Simulation summary

1. α-cristobalite SiO2(101) with 4.9 single silanols per nm², band of the bend of OH bonded to Hf (2 modes per cell) at the reacting site before the step Hf-O-H* + Zr(NMe2)4 → Hf-O-Zr(NMe2)3* + HNMe2 (earlier: HfCl4 binds at O-H and loses Cl as HCl, then H2O replaces the grafted group's Cl with OH, releasing HCl (three times)), 1.6 nm² cell: GGA-PBEsol (remark: not checked against measurements; less sure, as it couples to atoms that were held; rough, from few k-points) I<sub>IR</sub> per cell (in-plane, x + y) 600 km/mol
2. m-hafnium oxide, vacancy-barium pair (Vac<sub>O</sub>–Ba<sub>Hf</sub>), charge -3, spin 1/2, on the O site with 3 Hf at a mean 2.08 Å, about C1 symmetry, nucleus: Hf with 7 O at 2.11 to 2.24 Å, 3.23 Å from the atom with the most spin: DD-PBE0 on HSE06 geometries (remark: hardly checked against measurements for such a metal; the orbital term is left out, and may be large; the isotropic part lacks core polarization) Hf-177 isotropic HFCC -10.3 MHz, ¹⁷⁷Hf anisotropic hyperfine parameter b (A∥ = a + 2b) 4.53 MHz
3. monoclinic zirconia, niobium-carbon pair (Nb<sub>Zr</sub>–C<sub>O</sub>), charge 0, spin 1/2, on the O site with 4 Zr at a mean 2.21 Å, about C1 symmetry, nucleus: C with 1 Nb at 2.01 Å and 3 Zr at 2.27 to 2.38 Å, part of the defect and with the most spin: DD-PBE0 on HSE06 geometries (remark: this charge is never the stable one) ¹³C isotropic hyperfine parameter a<sub>iso</sub> 30.2 MHz, anisotropic ¹³C HFC A<sub>aniso</sub> (A∥ = A<sub>iso</sub> + 2A_aniso) 56.4 MHz, net spin within the atom's Voronoi cell 0.688 electrons
4. clean InP (110), reaction Zn(CH3)2(g) → ZnCH3* + CH3* (dissociative adsorption; ZnCH3 goes to the P atom and CH3 to the In atom) at two top atoms that face each other across a trough (bare In and bare P), 1.47 nm² simulation cell: r2SCAN+rVV10 (remark: not checked against measurements) adsorption energy of the reactant before it reacts (negative values mean binding) -0.99 eV, reaction energy from separated reactants to product -0.91 eV
5. dissociation of adsorbed Mo(C<sub>6</sub>H<sub>6</sub>)<sub>2</sub> to adsorbed Mo(C<sub>6</sub>H<sub>6</sub>) and C<sub>6</sub>H<sub>6</sub> on the Mo(110) surface with NH preadsorbed at a coverage of 9.1 nm⁻², periodic surface cell of 1.75 square nanometres: r2SCAN+rVV10//rev-vdW-DF2 (remark: the same calculation in rev-vdW-DF2 missed its lab check on clean surfaces' barriers; the layer rearranges into a higher form than its reference, and a lower one may exist; the layer has a lower arrangement that the search missed; the barrier may be too high, as the path starts above the reactants' lowest state; the saddle has no imaginary mode on a rigid slab; DFT didn't follow the whole path) activation barrier relative to the adsorbed reactant 1.22 eV
6. otherwise hydrogen-terminated Si(111) surface, reaction Br* + H* → HBr(g) (recombinative desorption) at two neighbouring top atoms (Si-Br and Si-H), computational cell spanning 1.15 nm^2: r2SCAN+rVV10 (remark: the saddle covers only part of the step) TS bond length of the new Br-H bond 1.72 Å, TS bond length of the scissile Si-H bond 1.72 Å, TS bond length of the scissile Si-Br bond 3.81 Å, transition-state ν<sub>imag</sub> (lower bound) 461 cm^-1
7. hydroxyl-terminated α-Al<sub>2</sub>O<sub>3</sub>(0001) (15.3 μ-OH/nm²), band of the O-H stretch of OH bonded to two Al (2 modes per cell) at the reacting site before the step O-H* + (O)2HfCl2* → (O)3HfCl* + HCl (earlier: HfCl4 binds at O-H and loses Cl as HCl, then the grafted group loses Cl as HCl to another O-H), slab model with a cell area of 1.4 nm²: GGA-PBEsol ⟨d⟩ of the stretching bonds 0.974 Å
8. a-InGaZnO<sub>4</sub>, one Ne atom, lowest-energy solute site in one amorphous cell, centred 1.12 Å from the nearest atom of the solute-free host, minimum solute–host separation r(Ne–O) = 2.58 Å: rev-vdW-DF2 on r2SCAN+rVV10 geometries (remark: not checked against measurements; a learned potential made the glass; bonds of the glass change) gas insertion energy E<sub>ins</sub> (w.r.t. the free gas, negative for binding) 0.76 eV